Computed values

## Tm2AlTe (Cmcm)
r2SCAN meta-GGA results
theoretical density: 7.90 g/cc
energy relative to competing phases: -24 meV/atom
DOS at the Fermi level: 0.57 per eV per atom

## NaNb6Se8 (P-3, trigonal)
r2SCAN+rVV10 results
theoretical density: 6.62 g/cc
energy relative to competing phases: 8 meV/atom
atomisation energy per atom: 5.28 eV per atom
DOS at the Fermi level: 0.16 per eV per atom

## Ag8ZrTe6 (R-3, rhombohedral)
r2SCAN+rVV10 results
theoretical density: 7.77 g/cc
energy relative to competing phases: 21 meV/atom
atomisation energy per atom: 3.35 eV per atom

## ordered InAs0.5P0.5 (P-4m2, tetragonal)
r2SCAN meta-GGA results
theoretical density: 5.14 g/cc
energy relative to competing phases: 6 meV/atom
atomisation energy per atom: 3.14 eV per atom

## Ga15Sn8NbO32 (P1, triclinic)
r2SCAN meta-GGA results
theoretical density: 5.08 g/cc
energy relative to competing phases: 126 meV/atom
atomisation energy per atom: 4.77 eV per atom

## HfTi6Sn4 (P63/mmc)
r2SCAN meta-GGA results
theoretical density: 7.23 g/cc
energy relative to competing phases: 97 meV/atom
atomisation energy per atom: 4.63 eV per atom
DOS at the Fermi level: 0.53 per eV per atom

## ZrNb2C2 (R-3m)
r2SCAN meta-GGA results
theoretical density: 7.29 g/cc
energy relative to competing phases: 3 meV/atom
atomisation energy per atom: 7.51 eV per atom
DOS at the Fermi level: 0.23 per eV per atom

## CuSiAsTe (R3m, rhombohedral), NSP calculation
HSE06+D3 results
theoretical density: 5.46 g/cc

## defect chalcopyrite HgGa2Te4 (I-4)
r2SCAN+rVV10 results
theoretical density: 6.34 g/cc
energy relative to competing phases: -20 meV/atom
atomisation energy per atom: 2.75 eV per atom
experiment: density 6.42 g/cm³ (tetragonal defect chalcopyrite type, directly measured density)

## Gd7TmGa8O24 (Cm)
r2SCAN meta-GGA results
theoretical density: 8.23 g/cc
energy relative to competing phases: 29 meV/atom

## SbTe3 (P4/mmm, tetragonal)
r2SCAN+rVV10 results
theoretical density: 6.69 g/cc
energy relative to competing phases: 124 meV/atom
atomisation energy per atom: 2.53 eV per atom
DOS at the Fermi level: 0.57 per eV per atom

## Al2MoO6 (P42/mnm, tetragonal)
r2SCAN+rVV10 results
theoretical density: 4.76 g/cc
energy relative to competing phases: 31 meV/atom
atomisation energy per atom: 6.17 eV per atom

## Tl16Hg7WTe16 (P1, triclinic)
r2SCAN meta-GGA results
theoretical density: 8.19 g/cc
energy relative to competing phases: 71 meV/atom
atomisation energy per atom: 2.25 eV per atom

## ThCr2Si2-type BaRh2As2 (I4/mmm, tetragonal)
r2SCAN meta-GGA results
theoretical density: 7.65 g/cc
energy relative to competing phases: -102 meV/atom
atomisation energy per atom: 4.67 eV per atom
DOS at the Fermi level: 0.65 per eV per atom

## Fe13Zn3 (Pm-3m)
r2SCAN meta-GGA results
theoretical density: 7.98 g/cc
energy relative to competing phases: 30 meV/atom
atomisation energy per atom: 4.04 eV per atom
DOS at the Fermi level: 0.42 per eV per atom

## Sn6SiO8 (P63mc)
r2SCAN meta-GGA results
theoretical density: 5.24 g/cc
energy relative to competing phases: 45 meV/atom
atomisation energy per atom: 4.81 eV per atom

## Ta2Cr2C3 (R-3m, rhombohedral)
DFT (PBEsol) results
theoretical density: 11.29 g/cc
energy relative to competing phases: 92 meV/atom
DOS at the Fermi level: 0.49 per eV per atom

## CuMnGaS3 (Cm, monoclinic)
r2SCAN+rVV10 results
theoretical density: 4.08 g/cc
energy relative to competing phases: 23 meV/atom
atomisation energy per atom: 4.12 eV per atom

## V6ReGa (Pm-3, cubic)
r2SCAN meta-GGA results
theoretical density: 8.62 g/cc
energy relative to competing phases: 43 meV/atom
atomisation energy per atom: 5.05 eV per atom
DOS at the Fermi level: 0.70 per eV per atom

## CuHgInTe3 (I-42d)
r2SCAN+rVV10 results
theoretical density: 6.72 g/cc
energy relative to competing phases: 2 meV/atom
atomisation energy per atom: 2.78 eV per atom

## RaHfO3 (Pm-3m, cubic)
r2SCAN meta-GGA results
theoretical density: 10.01 g/cc
energy relative to competing phases: -55 meV/atom
atomisation energy per atom: 6.84 eV per atom

## Y2AuS (Cmcm, orthorhombic)
r2SCAN meta-GGA results
theoretical density: 7.41 g/cc
energy relative to competing phases: 2 meV/atom
atomisation energy per atom: 5.25 eV per atom
DOS at the Fermi level: 0.48 per eV per atom

## Sr7BiW16O48 (P1, triclinic)
r2SCAN+U results
theoretical density: 7.31 g/cc
energy relative to competing phases: 93 meV/atom

## CrAu5 (Cmmm)
r2SCAN meta-GGA results
theoretical density: 16.67 g/cc
energy relative to competing phases: 10 meV/atom
atomisation energy per atom: 3.46 eV per atom
DOS at the Fermi level: 0.25 per eV per atom

## Sm2CoC (Immm, orthorhombic)
r2SCAN meta-GGA results
theoretical density: 7.04 g/cc
energy relative to competing phases: -8 meV/atom
DOS at the Fermi level: 0.56 per eV per atom

## MgBeSe2 (I-42d)
r2SCAN meta-GGA results
theoretical density: 3.72 g/cc
energy relative to competing phases: 44 meV/atom
atomisation energy per atom: 3.80 eV per atom

## GdO(NO3) (Cmme, orthorhombic)
r2SCAN+rVV10 results
theoretical density: 4.98 g/cc
energy relative to competing phases: 57 meV/atom
atomisation energy per atom: 5.18 eV per atom

## Ga2SiS (I-42d, tetragonal)
r2SCAN+rVV10 results
theoretical density: 3.89 g/cc
energy relative to competing phases: 56 meV/atom
atomisation energy per atom: 3.82 eV per atom

## Na4OBr2 (I4/mmm)
r2SCAN meta-GGA results
theoretical density: 3.00 g/cc
energy relative to competing phases: 2 meV/atom
atomisation energy per atom: 3.03 eV per atom

## Rb3KCdCl6 (R-3c)
r2SCAN+rVV10 results
theoretical density: 3.11 g/cc
energy relative to competing phases: -10 meV/atom
atomisation energy per atom: 3.25 eV per atom

## MoHg8As7P8 (P1, triclinic)
r2SCAN meta-GGA results
theoretical density: 6.80 g/cc
energy relative to competing phases: 192 meV/atom
atomisation energy per atom: 2.25 eV per atom

## TiOsSi (Ima2, orthorhombic)
r2SCAN meta-GGA results
theoretical density: 10.35 g/cc
energy relative to competing phases: -93 meV/atom
atomisation energy per atom: 6.66 eV per atom
DOS at the Fermi level: 0.28 per eV per atom